Within DFT-r2SCAN, Eu3Zn2Sb3O14 in R-3m is found to have a sizes of spin moments (with spin-orbit coupling, Eu) of 5.97 μB and a net spin moment (with spin-orbit coupling) of 17.93 μB per formula unit.
NaTl2Ni2F7 (sodium thallium nickel fluoride) in I4/mmm was studied in DFT-HSE06, where its calculated least direct gap equals 4.80 eV and its calculated band gap with spin-orbit coupling equals 4.59 eV.